Computed values

the GeF3-NH2 + H2O reaction (aq, Ge–N cleavage, cluster model of oxidized Ge nitride surface) (pure water, 3 explicit water molecules added, via the associative pathway) was studied in PBE0-D3(BJ)/SMD//B3LYP-D4 (remark: this method missed its lab check; the change with temperature is unreliable), where its base-10 logarithm of the per-bond Eyring rate (s⁻¹) in neat water at 80 °C equals 1.6 and its base-10 logarithm of the per-bond Eyring rate (s⁻¹) in neat water at 160 °C equals 3.6.
the solution-phase oxidation by HO2⁻ of the Si–Si linkage in SiH(SiH3)2–SiH3 (a cluster mimicking silicon, with water as solvent) (explicit solvation by 4 extra waters, 1 molar etchant, oxidation in more than one elementary step) was studied in ωB97M-V/C-PCM//B3LYP-D4 (remark: this method missed its lab check; the change with temperature is unreliable), where its log10 of the Eyring rate constant per bond (s⁻¹) at 80 °C and 1 M etchant equals 4.9.
Within LC-ωPBE-D3(BJ)/SMD//B3LYP-D4, the aqueous cleavage of the Si-Ge bond of Si(OH)3-Ge(SiH3)3 (a cluster model of SiGe) by HF (3 further explicit waters, etchant at 1 mol/L, associative path) (remark: this method missed its lab check; the change with temperature is unreliable; ωB97M-V's barriers for Ge and SiGe are far above those from measured etch rates) is found to have a log10 of the Eyring rate constant per bond (s⁻¹) at 80 °C and 1 M etchant of 2.6.
Within DLPNO-CCSD(T)/CBS//B3LYP-D4 plus ωB97M-V/SMD solvation, the cleavage of the Si–O bond by aqueous HF2⁻ in the SiF3-OSiH3 cluster model of SiO2 (2 added explicit waters, c(etchant) = 1 mol/L, along the associative path) (remark: this method missed its lab check; the change with temperature is unreliable; rough, as its top isn't a saddle) is found to have a log10 of the Eyring rate constant per bond (s⁻¹) at 80 °C and 1 M etchant of 7.2.
Within LC-ωPBE-D3(BJ)/SMD//B3LYP-D4, the SiH2(OH)-GeH3 + OH⁻ + N(CH3)4⁺ reaction (aqueous, Si-Ge cleavage, SiGe cluster model) (1 M pre-complexed etchant, +3 explicit H2O, associative route) (remark: this method missed its lab check; the change with temperature is unreliable; ωB97M-V's barriers for Ge and SiGe are far above those from measured etch rates) is found to have a log₁₀(k_TST/s⁻¹) per bond (80 °C, [preassociated etchant] = 1 M) of 5.5.
the aqueous cleavage of the Si-Si bond of SiF-Si at a corner of a ten-atom cage cut from silicon and capped with H, as on a (111) face (a cluster model of silicon) by water (helped by H3PO4) (3 added explicit waters, c(etchant) = 1 mol/L, along the associative path) was studied in ωB97M-V/C-PCM//B3LYP-D4 (remark: this method missed its lab check; the change with temperature is unreliable), where its log10 of the Eyring rate constant per bond (s⁻¹) at 80 °C and 1 M etchant equals -5.2 and its log10 of the Eyring rate constant per bond (s⁻¹) at 160 °C and 1 M etchant equals -3.9.
Si–Si bond cleavage in the silicon cluster model Si(OH)3-Si(OH)3 by HF in water (3 added explicit waters, c(etchant) = 1 mol/L, along the associative path) was studied in ωB97M-V/C-PCM//B3LYP-D4 (remark: this method missed its lab check; the change with temperature is unreliable), where its log10 of the Eyring rate constant per bond (s⁻¹) at 80 °C and 1 M etchant equals -1.3.
H3PO4-assisted hydrolysis of the Si–O bond in the SiO2 cluster model Si(OSiH3)(OH)2-OH in aqueous solution (3 added explicit waters, c(etchant) = 1 mol/L, along the associative path) was studied in LC-ωPBE-D3(BJ)/SMD//B3LYP-D4 (remark: this method missed its lab check; the change with temperature is unreliable), where its log10 of the Eyring rate constant per bond (s⁻¹) at 80 °C and 1 M etchant equals -0.3 and its log10 of the Eyring rate constant per bond (s⁻¹) at 160 °C and 1 M etchant equals 0.1.
Si–Sn bond cleavage in SiH2(OH)-SnH3 (a cluster model of SiGeSn) by F⁻ in aqueous solution (3 added explicit waters, c(etchant) = 1 mol/L, along the associative path) was studied in r2SCAN-D4/SMD//B3LYP-D4 (remark: this method missed its lab check; the change with temperature is unreliable; rough, as its top isn't a saddle), where its log10 of the Eyring rate constant per bond (s⁻¹) at 80 °C and 1 M etchant equals 6.3.
the aqueous cleavage of the Si-Si bond of Si(OH)-Si at a corner of a ten-atom cage cut from silicon and capped with H, as on a (111) face (a cluster model of silicon) by water (helped by NH3) (3 further explicit waters, etchant at 1 mol/L, direct path with no adduct) was studied in r2SCAN-D4/SMD//B3LYP-D4 (remark: this method missed its lab check; the change with temperature is unreliable), where its log10 of the Eyring rate constant per bond (s⁻¹) at 80 °C and 1 M etchant equals 3.7.
Within PBE0-D3(BJ)/SMD//B3LYP-D4, the reaction of H3PO4 with WO2(OH)–OWO2OH (model compound for WO3) that cleaves the W–O linkage in aqueous solution (pathway with the entering group first bound to the metal, at 1 M etchant with 2 more explicit waters) (remark: this method missed its lab check; the change with temperature is unreliable; the metal has fewer neighbors than in many solids, so may react far more easily than its film; the metal may hold too few waters; ωB97M-V's barriers on metals are below measured ones; forms with a further bridge, which can be much lower, were left out) is found to have a log10 of the Eyring rate constant per bond (s⁻¹) at 80 °C and 1 M etchant of 9.1 and a log10 of the Eyring rate constant per bond (s⁻¹) at 160 °C and 1 M etchant of 9.7.
the aqueous cleavage of the In-Sb bond of In(OH)2(H2O)-SbH2 (a cluster model of InSb) by acid hydrolysis with H3O⁺ (3 further explicit waters, etchant at 1 mol/L, hydrolysis) was studied in LC-ωPBE-D3(BJ)/SMD//B3LYP-D4 (remark: this method missed its lab check; the change with temperature is unreliable; the metal has fewer neighbors than in many solids, so may react far more easily than its film; the metal may hold too few waters; ωB97M-V's barriers on metals are below measured ones), where its log10 of the Eyring rate constant per bond (s⁻¹) at 80 °C and 1 M etchant equals -4.4 and its log10 of the Eyring rate constant per bond (s⁻¹) at 160 °C and 1 M etchant equals -1.6.
Within ωB97M-V/C-PCM//B3LYP-D4, Ge–H bond scission by NH2O⁻(aq) in the SiGe model cluster Ge(SiH3)3–H (3 added explicit waters, c(etchant) = 1 mol/L, along the associative path) (remark: this method missed its lab check; the change with temperature is unreliable; ωB97M-V's barriers for Ge and SiGe are far above those from measured etch rates) is found to have a log10 of the Eyring rate constant per bond (s⁻¹) at 80 °C and 1 M etchant of -7.1.
water-induced Al–P bond scission in aqueous Al(OH)2(H2O)-PH2 (a molecular model of AlP) (extra explicit H2O: 3, medium: pure water, reaction: hydrolysis) was studied in PBE0-D3(BJ)/SMD//B3LYP-D4 (remark: this method missed its lab check; the change with temperature is unreliable; the metal has fewer neighbors than in many solids, so may react far more easily than its film; the metal may hold too few waters; ωB97M-V's barriers on metals are below measured ones), where its base-10 logarithm of the per-bond Eyring rate (s⁻¹) in neat water at 80 °C equals 4.9 and its base-10 logarithm of the per-bond Eyring rate (s⁻¹) in neat water at 160 °C equals 6.3.
Within PBE0-D3(BJ)/SMD//B3LYP-D4, H2O2 oxidation of the Ge–Ge linkage of GeH(GeH3)2-GeH3 (a molecular model of germanium) in water (oxidation by a one-step mechanism, 1 mol dm⁻³ etchant, 3 explicit water molecules added) (remark: this method missed its lab check; the change with temperature is unreliable; another saddle is lower in this method; ωB97M-V's barriers for Ge and SiGe are far above those from measured etch rates) is found to have a log10 of the Eyring rate constant per bond (s⁻¹) at 80 °C and 1 M etchant of -13.5.
Within PBE0-D3(BJ)/SMD//B3LYP-D4, the breaking of the Si-N bond in a cluster model of SiCN, Si(CH3)2(NH2)-NHSiH3, by H3PO4 with H3O⁺ participation in the aqueous phase (1 M pre-complexed etchant, +3 explicit H2O, associative route) (remark: this method missed its lab check; the change with temperature is unreliable; the vibrations don't confirm a saddle; ωB97M-V's Si-N barriers are far below those from measured etch rates) is found to have a log₁₀(k_TST/s⁻¹) per bond (80 °C, [preassociated etchant] = 1 M) of 8.8 and a log₁₀(k_TST/s⁻¹) per bond (160 °C, [preassociated etchant] = 1 M) of 9.6.